Ag5Ga4 intermetallic (space group I4/mmm), (110) surface, thickness t = 14.0 Å by GGA-PBEsol → surface energy γ 0.6 J m-2
Ge2S4Sc8SiSn (space group C2/m) by MACE-MPA-0 (machine-learned potential) → polycrystalline shear wave velocity 3.078 km/s, Debye temperature ΘD from the average sound velocity 378.2 K
MgYNi2Ga2 intermetallic (space group P-3m1), (11-20) surface, thickness t = 4.2 Å by r2SCAN meta-GGA → vacuum work function 3.8 eV
Pd8Te, (110) film, about 12 Å thick by r2SCAN meta-GGA → electronic DOS in a window of about ±0.2 eV centered on the Fermi energy 1.016 states/eV per atom
AlAsGa3N3 (space group Cm), Cd_Al center (site 1 of 2), 1 in every 4 substituted by DFT-LDA (remark: doubtful: it includes the strain energy of another functional's geometry) → substitution energy E_sub 2.7 eV
GeLa3Se2 (space group Immm), neutral Se_i center, 30-atom host supercell, chemical potentials taken from the elemental phases by SevenNet-0 (machine-learned potential) → defect formation enthalpy ΔHf 0.0 eV
vanadium germanide (VGe2) (space group Fmmm) by r2SCAN meta-GGA → V/N 14 Å^3/atom
Zn2In4Se5S3 (space group Pm) by rev-vdW-DF2 → average distance from S to its 3 nearest neighbors 2.529 Å, average distance from Se to its 3 nearest neighbors 2.625 Å